Computed values

compound  space group  method  remark  energy of mixing from MgO and CdO in the Fm-3m structure [meV/atom]
Cd₃MgO₄  #221  DFT-PBEsol  doubtful: the cell and its end members may not have kept one structure  87.77